Calculated properties

Within ωB97M-V/SMD//B3LYP-D4, the aqueous cleavage of the Si-O bond of Si(CH3)(OH)2-OSiH3 (a cluster model of a low-k organosilicate) by water (helped by acetic acid) (3 added explicit waters, c(etchant) = 1 mol/L, along the associative path) (remark: this method missed its lab check) is found to have a Gibbs free energy of the reactant complex relative to the separated reactants at 25 °C of 15.0 kJ mol⁻¹, a ΔG$_{IM}$ relative to the sum of the isolated reactants (adduct intermediate, T = 25 °C) of 68.5 kJ mol⁻¹, a free energy at 25 °C of the transition state TS2 for Si–O cleavage with 2-fold H transfer relative to the reactants at infinite separation of 94.6 kJ mol⁻¹ and a G(product complex) − G(separated reactants) at 25 °C of 22.3 kJ mol⁻¹. Within r2SCAN-D4/SMD//B3LYP-D4, the Mo-N bond-breaking reaction in wet etching of an oxidized molybdenum nitride surface (modeled as the cluster MoO$_{2}$(OH)-NHMoO$_{2}$OH) by aqueous HF (3 additional explicit waters, etchant concentration 1 mol/L, via initial coordination of the entering group to the metal) (remark: this method missed its lab check; includes the metal's uptake of water; the metal may hold too few waters; forms with a further bridge, which can be much lower, were left out) is found to have a Gibbs free energy of the reactant complex relative to the separated reactants at 25 °C of -9.8 kJ mol⁻¹, a Gibbs free energy of the first transition state (Mo-F bond formation and H transfer) relative to the separated reactants at 25 °C of 1.0 kJ mol⁻¹, a free energy at 25 °C of the intermediate with the bond unbroken and a new non-aqua ligand on the metal centre, relative to the isolated reactants of -37.2 kJ mol⁻¹, a Gibbs free energy change ΔG on going from the separated reactants to the second TS (Mo–N scission) at 25 °C of -26.5 kJ mol⁻¹ and a G(product complex) − G(separated reactants) at 25 °C of -99.6 kJ mol⁻¹.